Crystal  Space group  System  Theory  Remark  Density of states within about 0.4 eV of the Fermi level [states/eV per atom]
HfZr6N7  C2/m  neutral N vacancy defect (Vac_N) (site 3 of 4), 28 atoms/cell  DFT (r2SCAN)  -  0.320
Sc3GeN2  P6_3/mmc  neutral native N interstitial (N_i), 36 atoms/cell  hybrid DFT (HSE06)  -  0.174
CoCuSnBi  P3m1  neutral Cu vacancy, 36-atom cell  DFT (r2SCAN)  -  0.622
Ti2Au2AlIn  Amm2  -  SG4  doubtful: the average over energy may be far from the value at the Fermi level itself, and can even change the other way  0.869
ScPt2Zn  I-4m2  -  DFT (PBEsol)  -  0.333
Pd2Ag7  P-62m  -  DFT-LDA  -  0.330
TaNbC2  P-6m2  B on the C site (B_C) (next to 3 Nb and 2 Ta), 1 out of 16  hybrid DFT (HSE06)  doubtful  0.307
TiCoSn  Pnma  -  optPBE-vdW  -  0.606